DFT results

Task: estimate the r²SCAN result for MgZn4S3Te2 (Imm2, no. 44).
Answer: lowest optical phonon at the zone centre (negative if imaginary) 42.22 cm⁻¹, mean electronic relative permittivity 5.982 and long-wavelength refractive index (mean over directions) 2.446

Task: estimate the PBEsol result for Ti2Co2Cu (Immm, no. 71).
Answer: volume 12.9 Å³/atom

Q: What does r2SCAN+rVV10 give for PtCu3 (Pm-3m, no. 221) (+3% uniaxial strain along [110])?
A: The density of states within about 0.2 eV of the Fermi level is 0.432 states/eV per atom and the mean Fermi velocity is 6.093 10⁵ m/s.

Task: estimate the PBEsol result for CdPbS2 (R3m, no. 160) (on the lattice of CdHgS2).
Answer: theoretical band gap 0.78 eV

Q: What does r2SCAN+SOC give for SrGa2P2 (R-3m, no. 166)?
A: The electron effective mass is 0.35 m_e.

Q: What does r²SCAN give for PbSi3O8 (P2/m, no. 10)?
A: The density is 6.335 g/cm³, the mean distance to the nearest neighbour is 1.816 Å, the lattice constant a is 4.319 Å, the lattice constant b is 2.826 Å, the lattice constant c is 9.008 Å and the β of the conventional cell is 90.09 °.

Q: What does r²SCAN give for Hf3TiIr4 (Imm2) (-1.5% biaxial strain in the (100) plane, other dimensions held) (remark: without LO-TO splitting)?
A: The highest zone-center phonon is 247 cm-1.

Task: estimate the PET-MAD-S 1.6 (machine-learned potential) result for Hg4STe3 (Pmm2) (remark: without LO-TO splitting).
Answer: highest zone-center phonon 224 cm-1

Q: What does HSE06 give for Au2HgSiS3Te (Cm, no. 8) (+1.5% biaxial strain in the (001) plane)?
A: The theoretical band gap is 1.01 eV.

Task: estimate the PET-OMat-S (machine-learned potential) result for Ga5N2PAs2 (Cm, no. 8).
Answer: shear modulus (Hill average) 53.67 GPa, Young's modulus (Hill average) 133.7 GPa, Poisson's ratio (Hill average) 0.245, Vickers hardness (empirical estimate) 8.104 GPa, longitudinal speed of sound in a polycrystal 5.513 km/s and transverse speed of sound in a polycrystal 3.202 km/s

Task: estimate the PET-OMAD-S (machine-learned potential) result for Hg5SSe4 (R3m, no. 160).
Answer: elastic constant C44 11.54 GPa, Poisson's ratio (Hill average) 0.378, longitudinal speed of sound in a polycrystal 2.941 km/s, transverse speed of sound in a polycrystal 1.304 km/s and elastic Debye temperature 144.1 K

Task: estimate the HISS result for As2O3 (P31c, no. 159) (at 7.5 GPa).
Answer: theoretical band gap 4.14 eV
In experiments on As2O3 (monoclinic, P21/c) at ambient pressure, the band gap is 4.0 eV.

Task: estimate the HSE06 result for BSi2As (I-42d) (+1.5% biaxial strain in the (001) plane).
Answer: lattice constant a 5.152 Å, lattice constant c 9.932 Å, density 3.575 g/cm³, mean distance to the nearest neighbour 2.127 Å, shortest distance from As to its first shell of neighbours 2.404 Å and longest distance from As to its first shell of neighbours 2.404 Å

Q: What does PBEsol give for Li2MgZnAs2 (P-4m2, no. 115)?
A: The elastic constant C13 is 19.45 GPa, the elastic constant C33 is 86.04 GPa, the elastic constant C44 is 16.83 GPa, the Poisson's ratio (Hill average) is 0.272, the longitudinal speed of sound in a polycrystal is 4.354 km/s and the transverse speed of sound in a polycrystal is 2.436 km/s.

Q: What does AM05 give for YSH (P-6m2, no. 187)?
A: The volume is 14.6 Å³/atom.

Task: estimate the optB88-vdW result for La2Ag2O5 (C2/m, no. 12) (-4.5% biaxial strain in the (100) plane, other dimensions held).
Answer: density of states within about 0.2 eV of the Fermi level 0.261 states/eV per atom

Q: What does HSE06 give for Ti3Mo3N4 (P4mm)?
A: The theoretical band gap is 0.00 eV.

Task: estimate the PBEsol result for LiAgB2S4 (I-4, no. 82).
Answer: volume 15.1 Å³/atom

Task: estimate the r2SCAN+D3(BJ) result for BiInSb2Te6 (R3m, no. 160).
Answer: lattice constant a 4.306 Å, lattice constant c 61.51 Å, density 6.722 g/cm³ and mean distance to the nearest neighbour 3.015 Å

Q: What does GW (G₀W₀@r2SCAN) give for Sr2CdH6 (Fm-3m, no. 225)?
A: The theoretical smallest direct gap is 2.713 eV.

Q: What does r²SCAN give for Sr3Sc2O6 (I4/mmm, no. 139) (+2.4% biaxial strain in the (001) plane, other dimensions held)?
A: The mean distance to the nearest neighbour is 2.157 Å, the shortest distance from Sr to its first shell of neighbours is 2.427 Å and the longest distance from Sr to its first shell of neighbours is 2.673 Å.

Q: What does r²SCAN give for MoAs (P6_3/mmc, no. 194) (remark: without LO-TO splitting)?
A: The highest zone-center phonon is 309 cm-1.

Q: What does PET-OMAD-S (machine-learned potential) give for Ba2AuO2F (R-3m, no. 166)?
A: The volume is 22.1 Å³/atom.

Task: estimate the PBEsol result for La2Si2O7 (C2/m, no. 12).
Answer: lowest optical phonon at the zone centre (negative if imaginary) 49.47 cm⁻¹, mean electronic relative permittivity 3.412 and long-wavelength refractive index (mean over directions) 1.847
In the lab, La2Si2O7 (phase not stated) shows a refractive index of 1.752 (at 589 nm, least principal value).

Task: estimate the r²SCAN result for Cs2AcLaSeS3 (Pm, no. 6).
Answer: formation energy -2.17 eV/atom

Q: What does r²SCAN give for Mo2Ru (I4/mmm, no. 139) (on the lattice of Ta2Ru)?
A: The density of states within about 0.2 eV of the Fermi level is 1.219 states/eV per atom and the mean Fermi velocity is 4.049 10⁵ m/s.

Q: What does PBEsol give for Nb5Cr (Cmmm) (at 20 GPa)?
A: The lowest optical phonon at the zone centre (negative if imaginary) is 131.6 cm⁻¹.

Task: estimate the MS-B86bl result for Sr2CaCu (P4mm).
Answer: formation energy 0.07 eV/atom

Q: What does PBEsol+D3 give for CsRbKBi (F-43m, no. 216)?
A: The electron effective mass is 0.08 m_e.

Q: What does PBEsol give for SrCaYAgSe4 (P2/m, no. 10) (+1.6% biaxial strain in the (001) plane) (remark: without LO-TO splitting)?
A: The highest zone-center phonon is 222 cm-1.

Q: What does PBEsol give for pyrochlore Lu2Hf2O7 (remark: without LO-TO splitting)?
A: The highest zone-center phonon is 795 cm-1.

Q: What does r²SCAN give for NaScAg2Cl6 (R3, no. 146)?
A: The formation energy is -1.65 eV/atom.